Calculated properties

| crystal | space group | system | functional | remark | result |
|---|---|---|---|---|---|
| amorphous In-Ga-O with In:Ga = 3:1 | - | O atom (bonded to 1 In and 2 Ga; to 2 In and 2 Ga without the defect; 2.62 Å from the defect) at interstitial H (charge +1; as a hydroxyl; nearest metals Ga at 2.5 Å, In at 2.5 Å, Ga at 2.7 Å, In at 2.7 Å and Ga at 3.0 Å) | LAK on r²SCAN geometries | such values missed their lab check; a learned potential made the glass; includes a lasting rearrangement of the glass | oxygen-17 quadrupolar coupling C_Q 3.87 MHz |
| HI oxidative addition at Rh(Me-amd)(CO)$_2$ forming RhH(Me-amd)I(CO)$_2$ in the gas phase | - | Me-amd: N,N'-dimethylacetamidinate | ωB97X-D3(BJ) | - | ΔS‡ (298 K, 1 bar, singlet path, vs. separated reactants) -157.0 J/(mol K); ΔE$_{ZPE}$ (singlet TS minus separated reactants) 3.9 kJ/mol |
| reaction NiCp(NO)(g) + 1/2 Si2H6(g) → NiSi(s) + 4/5 CpH(g) + CO(g) + 1/10 H2(g) + NH3(g) | - | - | ωB97M-V with measured sublimation enthalpies and rev-vdW-DF2's formation energy of the solid | this method missed its lab check | ΔH(298 K) of reaction -4.73 eV |
| clean NbN(100) surface after uptake of 2.6 H atoms/nm² | - | removal of one surface atom as NbH(g), periodic surface cell, 0.78 nm² in area | r²SCAN+rVV10 | not checked against measurements; an upper bound | ΔE$_{removal}$ at the most favorable site found, with any ligands drawn from the surface 8.18 eV |
| N_O point defect close to the interface of amorphous HfO$_2$ on amorphous InGaZn$_4$O$_7$ | - | 4-coordinated site (all Hf) in amorphous HfO$_2$, 5.5 Å away from interface 2 | hybrid DFT (HSE06) | one site in one model; a metastable level; this method missed its lab check | 0/-1 CTL referenced to the VBM of amorphous InGaZn$_4$O$_7$ 1.58 eV; E$_c$ − E(0/-1), amorphous InGaZn$_4$O$_7$ 0.90 eV; 0/-1 CTL referenced to the VBM of amorphous HfO$_2$ 1.44 eV; E$_c$ − E(0/-1), amorphous HfO$_2$ 4.12 eV |
| F on O's site in amorphous In-Ga-Zn oxide (In:Ga:Zn = 1:3:2) | - | at an O site originally bonded to Ga at 1.89 Å, Zn at 1.99 Å, Zn at 1.99 Å, Zn at 2.00 Å, Fermi level at the conduction band minimum, against ½F2 and ½O2 | DD-PBE0 | a learned potential made the glass; not checked against measurements; one site in one model | formation energy of the defect in the +1 charge state -0.24 eV |
| reaction (CH3)2NNH2* → N(CH3)2* + NH2* on Ir(111) precovered with 1.9 hfac per nm² | - | 1.61 nm² cell, hfac: hexafluoroacetylacetonate | optB88-vdW//rev-vdW-DF2 | the same calculation in rev-vdW-DF2 missed its lab check on clean surfaces' barriers; the clean surface's cell may differ in width | transition-state destabilization relative to the clean surface, both energies referenced to the gas (positive = less stable) -0.36 eV |
| Hf$_{0.5}$Zr$_{0.5}$O$_2$ in the monoclinic P21/c phase with cation-site fractions of 6.25% La and 6.25% Gd and a compensating O-site vacancy fraction of 3.12% | - | unstressed, disorder represented by a single Hf$_{14}$Zr$_{14}$La$_2$Gd$_2$O$_{62}$ quasirandom cell | DFT (r2SCAN) | not checked against measurements | shortest cell edge in the pseudocubic setting 5.178 Å; intermediate axis length of the pseudocubic unit cell 5.252 Å; longest cell edge in the pseudocubic setting 5.341 Å |
| polar orthorhombic (Pca21) ZrO$_2$ with Mg on 3.12% of the cation sites and Mo on 3.12% of the cation sites | - | zero stress, single Zr$_{30}$MgMoO$_{64}$ SQS cell, homogeneous polarization switching with polar and spacer layers interchanged | DFT (r2SCAN) | not checked against measurements; another path to the same state is lower | polarisation switching barrier 56.4 meV per formula unit |
| amorphous GeSe2 | - | one He atom, at one cell's bottleneck, centred 2.21 Å from the nearest atom of the undisturbed glass, closest contact He to Se 2.81 Å, at the transition state | r²SCAN+rVV10 | a learned potential made the glass | atoms-in-molecules (AIM) charge on helium -0.04 e; maximum host-atom displacement 0.67 Å; deformation energy of the glass 0.12 eV |
| bare (10$\bar{1}$0) β-Si$_3$N$_4$ | - | surface Si atom (bonded to 3 N, and to C of the adsorbate; 0.4 Å above the adsorbate-free surface's top heavy atom) beside intact adsorbed GaMe3, surface coverage 0.76 nm⁻² | PBEsol ΔSCF on r²SCAN+rVV10 geometries | its lab check passed, but had no case like this; partly dissociated, with a bond stretched by over 18%; at best metastable, as a reacted form is lower | E$_B$(Si 2p3/2) (adsorbate-free surface E$_{vac}$ = 0, calibrated to one experimental line) 107.43 eV; Si 2p3/2 chemical shift referenced to the substrate's own Si 2p3/2 line 0.16 eV |
| Ni$_3$Si (trinickel silicide) | No. 221 | L1₂, sheared along [11$\bar{2}$] on (111), normal and other shear stresses relaxed | RPBE | past the first instability in r2SCAN | shear force per unit deformed area at 21% shear strain 6.61 GPa |
| bare Ru(0001) | - | band of the symmetric C-H stretch of CH3 bonded to Ga (2 modes per cell) at the reacting site after the step GaMe3 → GaMe2* + Me*, 1.0 nm² cell | r²SCAN+rVV10 | not checked against measurements; the product may have lower forms | surface-normal component of the infrared intensity per cell 12 km/mol |
| isolated Os atom on pristine W$_2$N(001) (tetragonal, prototype β-Mo$_2$N) | - | - | r²SCAN+rVV10 | this method missed its lab check on metal adatoms; the adatom is metastable, as it's lower once it enters or rearranges the surface; the slab's magnetism may be an artefact; the surface is metastable, as it has a lower form | energy of adsorption from the free atom (negative for stable adsorption) -6.807 eV |
| Co(CO)$_3$(NO)* → Co(CO)$_2$(NO)* + CO* on Si-terminated CoSi$_2$(111) with 3.6 CO nm⁻² preadsorbed | - | slab area 1.12 × 10⁻¹⁴ cm² per cell | harmonic transition-state theory on optB88-vdW//rev-vdW-DF2 | the same calculation in rev-vdW-DF2 missed its lab check on clean surfaces' barriers; any barrier to entering the layer is left out; may be too fast, as any rise to the separated fragments isn't counted | log10 of the probability of reaction per impinging gas molecule at 300 °C, provided the layer does not block it -4.2 |
| the gas-phase dissociative ionization e⁻ + Cr(CO)4(PF3) → Cr(CO)3(PF3)⁺ + CO + 2 e⁻ | - | - | B2GP-PLYP-D3(BJ)//ωB97X-D3(BJ) | not checked against measurements; a ground state's spin is unsure | thermochemical threshold at 0 K 9.81 eV |
| zircon-type hafnium(IV) silicate | - | La$_{Hf}$-Y$_{Hf}$, lowest formation energy configuration for each q | HSEsol | not checked against measurements | defect relaxation volume in charge state -1 at E$_F$ = E$_{VBM}$ 25.3 Å3; relaxation volume (charge state -1, electron reservoir at the CBM) 21.7 Å3 |
| orthorhombic (Pca2_1) Hf$_{0.5}$Zr$_{0.5}$O$_2$(111) ferroelectric capacitor with Ru(0001) electrodes at zero bias | - | 6 cation layers thick, ordered cation sublattice, hcp Ru matched to the film's in-plane cell, single-domain model with abrupt interfaces, polarization taken relative to cubic fluorite, Nb-substituted first electrode plane at the top interface, polarization pointing away from that interface | RPBE on r²SCAN+rVV10 geometries | not checked against measurements | top-interface electron barrier change from the unmodified interface -0.78 eV |
| the aqueous cleavage of the Si-O bond of Si(OH)3-OAl(OH)3⁻ (a cluster model of a silicate of Al) by OH⁻ | - | 3 further explicit waters, etchant at 1 mol/L, associative path | ωB97M-V/C-PCM//B3LYP-D4 | this method missed its lab check; continuum solvation is poor at so high a charge; the metal has fewer neighbors than in many solids, so may react far more easily than its film; the metal may hold too few waters; forms with a further bridge, which can be much lower, were left out | lg(k/s⁻¹) per bond from Eyring theory at 25 °C and c(etchant) = 1 mol/L 0.6 |
| short-circuited TiN(111)/Pca2_1-HfO$_2$(001)/TiN(111) heterostructure with each electrode terminated by its Ti plane | - | 10 cation monolayers, rocksalt TiN epitaxially strained to the ferroelectric, atomically sharp interfaces, monodomain, P referenced to the Fm-3m fluorite phase | HSE06 band edges on the r²SCAN+rVV10 line-up | this method missed its lab check | Φ$_n$ (P pointing away from the interface) 1.61 eV; E$_C$ − E$_F$ at the interface that the polarisation points towards 1.68 eV; Φ$_p$ (P pointing away from the interface) 4.53 eV; hole SBH at the interface on the head side of the polarization vector 4.46 eV |
| bare tetragonal SrTiO3(001), SrO-ended | - | ordered monolayer of the amine C8H19N (R-NH2 → RNH2*, R = octyl) | r²SCAN+rVV10 on rev-vdW-DF2 geometries | not checked against measurements; a small difference, which magnifies errors | reaction energy ΔE$_r$ per molecule inserted into the monolayer (from 3.30 to 4.95 molecules/nm², negative if downhill) -1.4 eV |
| reaction Ru(Me-amd)* + H* → Ru* + HMe-amd* on Al/Ru-terminated RuAl(110) | - | HMe-amd: N,N'-dimethylacetamidine, Me-amd: N,N'-dimethylacetamidinate | harmonic transition-state theory on RPBE//rev-vdW-DF2 | the saddle is only one stage's, and another may be higher; DFT didn't follow the whole path | log10 of the forward rate constant in site⁻¹ s⁻¹ at 200 °C and unit coverages -13.9; log10 of the forward rate constant in site⁻¹ s⁻¹ at 300 °C and unit coverages -9.5; log10 of the forward rate constant in site⁻¹ s⁻¹ at 400 °C and unit coverages -6.4; log10 of the reverse reaction rate per site in s⁻¹ at unit coverages and 300 °C 4.4 |
| Si$_{0.5}$Ge$_{0.5}$(100) with OH at each dimer's Si site and H at its Ge site, arranged on alternate sides of the dimer row | - | band of the bend of GeH bonded to three Si (2 modes per cell) at the reacting site after the step O-H* + MoO2Cl2 → O-MoO2Cl* + HCl, computational cell 1.2 nm² in area | DFT (PBEsol) | one random arrangement of the alloy; the product may have lower forms | intensity-weighted mean harmonic frequency 541 1/cm |
| isolated slab with 8 metal-atom layers built from bulk P42/nmc HfO$_2$ in the (112) orientation | - | Miller indices referred to a 3.6 × 3.6 × 5.2 Å cell, 4 H$_2$O adsorbed per 36 Å² surface cell on each side | r²SCAN+rVV10 | not checked against measurements; it may have no barrier to the lower form; only metastable | E$_{rel}$ w.r.t. monoclinic P21/c bulk and H$_2$O(g) at 0 K -52.0 meV per cation; excess energy over the most stable geometry identified for the same slab 96 meV per cation |
| Co_6 supported on α-cristobalite SiO$_2$(101) at a surface NH$_2$ coverage of 4.9 nm⁻² | - | before reaction with the surface | DFT (PBEsol) | the same calculation in r2SCAN+rVV10 missed its lab check; may include a change of the surface itself; the surface is metastable, as it has a lower form; the flat form isn't level | E(heaped or upright) − E(flat-lying) -2.35 eV |
| ordered Hf$_{0.5}$Zr$_{0.5}$O$_2$ | No. 7 | S$_{O}$ defect, 2Hf+2Zr-coordinated O site (mean 2.19 Å), net spin polarization 1 μB in the +5 charge state and 0 μB in the +4 charge state, +5 state taken in its metastable configuration | HISS | it has rearranged away from the named sites; one charge is never the lowest (negative U); an unsure charge correction; a lower structure may be missing; the host also self-traps holes; such values missed their lab check | optical ionization energy (vertical) for hole detrapping from charge +5 1.85 eV |
| NH$_3$ adlayer on the Al-terminated Ni$_2$Al$_3$ (10$\bar{1}$1) facet | - | slab area 1.21 × 10⁻¹⁴ cm² per cell | r²SCAN+rVV10//rev-vdW-DF2 | not checked against measurements | average binding energy per adsorbate at 0.8 per nm², with negative meaning bound -1.23 eV; average binding energy per adsorbate at 4.1 per nm², with negative meaning bound -1.02 eV; average binding energy per adsorbate at 5.8 per nm², with negative meaning bound -0.83 eV; average binding energy per adsorbate at 8.3 per nm², with negative meaning bound -0.62 eV |
| amorphous Ga-Zn-O with Ga:Zn = 5:1 | - | O atom (neighbours Ga at 1.88 Å (which has 5 O), Ga at 1.91 Å (3 O), Ga at 1.99 Å (6 O); 3.51 Å from the defect) at an O vacancy holding one H (charge 0; as H on metal; the missing O was bonded to 3 Ga; nearest metals Ga at 2.0 Å, Ga at 2.0 Å, Ga at 2.1 Å, Ga at 3.2 Å and Ga at 3.4 Å) | HSE06 on r²SCAN geometries | a learned potential made the glass; it may ionize in a larger cell; this form is never the stable one in HSE06 | s-projected atomic spin population (PAW sphere) 0.012 electrons; p-projected spin density integrated over the atomic PAW sphere 0.040 electrons |
| gaseous AsH(NHMe)2 | - | name: bis(methylamino)arsine | binary-encounter-Bethe (BEB) theory on G0W0 levels//ωB97X-D3(BJ) | not checked against measurements | electron-impact total ionization cross section (TICS) at 10 eV 0.240 Å²; electron-impact total ionization cross section (TICS) at 12 eV 1.12 Å²; electron-impact total ionization cross section (TICS) at 15 eV 2.77 Å²; electron-impact total ionization cross section (TICS) at 20 eV 6.28 Å²; electron-impact total ionization cross section (TICS) at 30 eV 11.3 Å²; electron-impact total ionization cross section (TICS) at 50 eV 15.2 Å² |
| reaction Co(EtCp)2* + O* → Co(EtCp)* + cyclo[C(CH2CH3)(O)CHCHCHCH]* on Co(0001) | - | - | harmonic transition-state theory on r²SCAN+rVV10//rev-vdW-DF2 | the same calculation in rev-vdW-DF2 missed its lab check on barriers; its magnetic state may differ from rev-vdW-DF2's; the program warned about an electronic state; the path may rise further; only an estimate, as no saddle converged | log10 of the forward rate constant in site⁻¹ s⁻¹ at 200 °C and unit coverages -4.5; log10 of the forward rate constant in site⁻¹ s⁻¹ at 300 °C and unit coverages -1.6; log10 of the forward rate constant in site⁻¹ s⁻¹ at 400 °C and unit coverages 0.5; log10 of the reverse reaction rate per site in s⁻¹ at unit coverages and 300 °C -8.5 |
| monoclinic zirconium(IV) oxide | - | F$_{O}$-Ga$_{Zr}$, charge -1, spin 1/2, on the O site with 3 Zr at a mean 2.09 Å, about C1 symmetry, nucleus: O with 3 Zr at 2.08 to 2.18 Å, 2.48 Å from the atom with the most spin | r²SCAN on HSE06 geometries | this charge is never the stable one | C$_Q$(¹⁷O) 0.28 MHz; net spin within the atom's Voronoi cell 0.037 electrons |
| 4H-carborundum | - | Mg$_{Si}$-Sc$_{Si}$, 4H polytype, charge +1, spin 2, on the hexagonal site of Si and the quasi-cubic site of Si, about Cs symmetry, nucleus: C with 2 Si at 1.82 Å, 1 Mg at 2.09 Å and 1 Sc at 2.16 Å, 3.3 Å from the atom with the most spin | r²SCAN on HSE06 geometries | the ground state is unsure | net spin within the atom's Voronoi cell 0.549 electrons |